DFT results

Formula & System & Functional & Remark & Mean length of the stretching bonds [Å] \\
\hline
a-SiO2 (4.1 OH/nm²) & band of the Si-O stretch of OH bonded to Si (mixed with the motion of the slab's own bonds; one mode per cell) at the reacting site before the step O-H* + O-Hf(OMe)3* → (O)2Hf(OMe)2* + MeOH (earlier: Hf(OMe)4 monomer binds at O-H and loses OMe as MeOH), cell covering 1.5 square nanometres & rev-vdW-DF2 & one small patch, and a learned potential made the glass & 1.623 \\